{"compound": "monoclinic lanthanum phosphate", "method": "r2SCAN", "average Bader charge of La [e]": 2.32, "average Bader charge of P [e]": 3.87, "average Bader charge of O [e]": -1.55}
{"compound": "RbEu2I5", "space_group": "P2_1/c", "method": "r2SCAN+rVV10", "average Bader charge of Rb [e]": 0.83, "average Bader charge of Eu [e]": 1.48, "average Bader charge of I [e]": -0.76}
{"compound": "Fr2Cl13", "space_group": "P-1", "method": "r2SCAN+rVV10", "average Bader charge of Fr [e]": 0.91, "average Bader charge of Cl [e]": -0.14}
{"compound": "ZrZnGaAl", "space_group": "Pmmm", "method": "r2SCAN", "average Bader charge of Zr [e]": 1.11, "average Bader charge of Zn [e]": -0.52, "average Bader charge of Ga [e]": -0.79, "average Bader charge of Al [e]": 0.20}
{"compound": "C10H15Cl2N3Zn", "space_group": "P-1", "method": "r2SCAN+rVV10", "average Bader charge of N [e]": -1.25, "average Bader charge of H [e]": 0.06, "average Bader charge of Zn [e]": 1.21, "average Bader charge of C [e]": 0.30, "average Bader charge of Cl [e]": -0.70}
{"compound": "NbFeRhZn", "space_group": "F-43m", "method": "r2SCAN", "average Bader charge of Nb [e]": 1.14, "average Bader charge of Fe [e]": -0.12, "average Bader charge of Rh [e]": -1.10, "average Bader charge of Zn [e]": 0.08}
{"compound": "Rb4Be3O5", "space_group": "C2/c", "method": "r2SCAN", "average Bader charge of Rb [e]": 0.83, "average Bader charge of Be [e]": 1.73, "average Bader charge of O [e]": -1.70}
{"compound": "KBPO4F", "space_group": "Cc", "method": "r2SCAN", "average Bader charge of K [e]": 0.91, "average Bader charge of B [e]": 2.48, "average Bader charge of P [e]": 3.89, "average Bader charge of O [e]": -1.60, "average Bader charge of F [e]": -0.86}